Calculated properties

With r2SCAN+SOC, we obtain for hexagonal MgAg3 (0001) (P63/mmc) (9.5 Å film) (remark: doubtful) a density of states within about 0.2 eV of the Fermi level of 0.327 states/eV per atom.